Mo3ReS5Se3 in P3m1, +2.4% uniaxial strain along [11-20] / GFN1-xTB (tight binding) (remark: doubtful: it relaxed to a cell whose proportions differ from the given one's by over 8%) / volume per atom 18.7 Å³/atom
hafnium tin oxide (Hf3SnO8) in Pmm2, #25 / PBEsol / volume per atom 11.1 Å³/atom
lithium lead hydride (LiPbH3) in Pm-3m, #221 / LAK / volume per atom 11.3 Å³/atom
WMoN2 in P63/mmc, +0.8% biaxial strain in the (0001) plane / PBE / volume per atom 10.3 Å³/atom
TiMo3Se4Te4 in P3m1, #156, under biaxial strain of -2% in the (0001) plane / PBE+D3(BJ) / volume per atom 21.4 Å³/atom
magnesium cadmium mercury sulfide (MgCd2Hg3S6) in P3m1, #156 / PBEsol / volume per atom 24.8 Å³/atom
barium copper nickel fluoride (BaCuNiF7) in C2, #5 / PBE+U / volume per atom 13.3 Å³/atom
Ca3Ag3AsP2 in P-62m, #189, P-62m-ordered, unlike-pair fraction 67% / r2SCAN / volume per atom 20.4 Å³/atom
Zn2SSe in P3m1, -2.4% biaxial strain in the (0001) plane / PET-OMAD-S (machine-learned potential) / volume per atom 20.1 Å³/atom
zirconium titanium oxide (ZrTi3O8) in C222, #21 / PBE / volume per atom 12.4 Å³/atom
titanium molybdenum germanide (TiMoGe2) in P-6m2, #187, under biaxial strain of +2.4% in the (0001) plane / PBE / volume per atom 16.5 Å³/atom
lithium copper fluoride (Li3CuF6) in R-3, #148 / SevenNet-0 (machine-learned potential) / volume per atom 10.6 Å³/atom